Simulation summary

- tin–rhenium neutral-atom pair in isolation, lowest-energy electronic solution found, vs. two non-interacting atoms: scalar-relativistic PBE0 (remark: not checked against measurements; lacks spin-orbit coupling, which matters here) interaction energy (1.8 Å apart) 8.093 eV, interaction energy (2 Å apart) 1.431 eV, interaction energy (2.2 Å apart) -1.315 eV, interaction energy (2.4 Å apart) -2.205 eV